Computed values

Task: estimate the RPBE-D3//r2SCAN+rVV10 result for Zr(NMe2)4 adsorbed on amorphous SiO2 with 4.1 Si-CH3 per nm² (coverage 0.69 per nm², intact) (remark: not checked against measurements; one small patch, and a learned potential made the glass).
Answer: E<sub>ad</sub> (negative values indicate attraction to the surface) -0.89 eV